formula	system	theory	remark	total kinetic energy of the slab atoms after 37.1 fs [eV]	total kinetic energy of the slab atoms after 54.4 fs [eV]	total kinetic energy of the slab atoms after 91.4 fs [eV]	total kinetic energy of the slab atoms after 119.8 fs [eV]	total kinetic energy of the slab atoms after 160.8 fs [eV]	total kinetic energy of the slab atoms after 186.6 fs [eV]
β-Si3N4(0001) surface with 6.0 NH2/nm² and 6.0 NH/nm²	one impact of a neutral 25 eV Ar atom, incident along the normal, on a line that passes 1.55 Å from H 0.1 Å above the top and 0.40 Å from H 0.8 Å below the top, slab at 0 K, depths below the host's highest atom, negative above it	r2SCAN molecular dynamics	one trajectory, not a mean	11.47	9.55	5.55	8.33	6.72	6.40